According to DFT-HSE06, rhombohedral CaAgSnSbO6 (space group R-3) has a calculated direct band gap of 2.61 eV.
At the r2SCAN+rVV10 level, orthorhombic BaAc2GeSe2 (space group Pmma) shows an enthalpy of formation of -1.87 eV atom⁻¹.
At the DFT-r2SCAN level, Hf5O9S (space group P21/c) shows a ⟨γ⟩_Wulff of 0.95 J m-2, a Wulff area ratio A_{hkl}/A_total for the dominant form of 57 %, a particle flatness (Wulff model) of 2.87, a particle elongation (Gibbs–Wulff construction) of 1.16, a sphericity of the equilibrium crystal shape of 0.74 and a formation energy at a particle size of 5 nm of -3.456 eV atom⁻¹.
According to DFT-r2SCAN, orthorhombic zinc metatitanate (ZnTiO3) (space group Imma) has a magnetic moment per atom of 0.00 μ_B/atom.
At the r2SCAN+rVV10 level, tetragonal HfTiHSe (space group P4/nmm) shows an atomic volume of 15.4 Å³/atom.
According to r2SCANh, Na3LiMo6Se8 (space group P-1) has a magnetic moment per atom of 0.00 μ_B/atom.
According to DFT-HSE06, Li7O2Cl3 (space group I4/mmm) has a calculated direct band gap of 6.88 eV.
According to r2SCAN+U, rhombohedral Ca3MoO6 (space group R-3) has an atomic volume of 13.8 Å³/atom.
According to DFT-r2SCAN, rhombohedral RbBiTe2 (space group R-3m) has a magnetic moment per atom of 0.00 μ_B/atom.
At the DFT-HSE06 level, Ta2NF7 (space group C2/m) shows an enthalpy of formation of -2.94 eV atom⁻¹.
According to DFT-r2SCAN, tau-manganese aluminum has an enthalpy of formation of -0.32 eV atom⁻¹. When MnAl (phase not stated) is measured, the formation enthalpy is -43.4 kJ/mol.
According to DFT-r2SCAN, AcAl4 (space group I4/mmm) has a transport spin polarisation Pt (negative for minority spin) of 0.00 %, a lowest intraband plasma frequency over all polarization directions of 4.29 eV, a largest principal plasma frequency of 5.10 eV, a resistivity scaling figure of merit ρ0 × λ of 17.1 10⁻¹⁶ Ω m², a ρλ figure of merit along the optimum axis of 16.2 10⁻¹⁶ Ω m² and a ρλ along the worst axis of 19.2 10⁻¹⁶ Ω m².
At the DFT-r2SCAN level, rhombohedral K2Mo3S4 (space group R-3) shows an enthalpy of formation of -0.97 eV atom⁻¹.
According to DFT-r2SCAN, tetragonal Ag5BiF8 (space group I-4m2) has a magnetic moment per atom of 0.00 μ_B/atom.
According to r2SCAN+rVV10, monoclinic SnSe5 (space group C2/m) has an incompressibility of 33 GPa.
At the G0W0 with the Bethe-Salpeter equation (from r2SCAN) level, cubic Mg3ZnO4 (space group Pm-3m) shows a lowest G₀W₀-BSE excitation energy at Q = 0 of 6.06 eV and a calculated exciton binding energy included in the optical gap of 0.32 eV.